Lu₂CrO₆ [I-42m] (sheared by +3% between the [110] and [001] axes) was studied in PBEsol, where its lowest optical phonon frequency at Γ (imaginary shown as negative) equals 72.61 1/cm, its mean clamped-ion dielectric constant equals 4.691 and its static refractive index n(0) averaged over directions equals 2.166.
Within r2SCAN, CdTl₄Sb₄Te [R3m] is found to have a lowest optical phonon frequency at Γ (imaginary shown as negative) of 17.93 1/cm.
GaAl₄PSb₄ [R3m] ((0001) plane strained biaxially by +3%, remaining dimensions unchanged) was studied in PBEsol, where its lowest optical phonon frequency at Γ (imaginary shown as negative) equals 37.16 1/cm.
Within PBEsol, PdAuAgIn [I-4m2] is found to have a lowest optical phonon frequency at Γ (imaginary shown as negative) of 90.19 1/cm.
Within r2SCAN, In₂B₂AsSb₃ [P-4m2] is found to have a lowest optical phonon frequency at Γ (imaginary shown as negative) of 29.56 1/cm.
Within HSE06, Pt3Pd [I4/mmm] is found to have a lowest optical phonon frequency at Γ (imaginary shown as negative) of 66.30 1/cm.
Mg₂HgZnTe₄ [Pmm2] was studied in r2SCAN, where its lowest optical phonon frequency at Γ (imaginary shown as negative) equals 26.10 1/cm.
orthorhombic SiSe2 [Ibam] was studied in rev-vdW-DF2, where its lowest optical phonon frequency at Γ (imaginary shown as negative) equals 54.09 1/cm, its directionally averaged lattice thermal conductivity κ_L at 300 K equals 4.721 W/(m K) and its average κ_L at 300 K (isotopically pure) equals 4.924 W/(m K).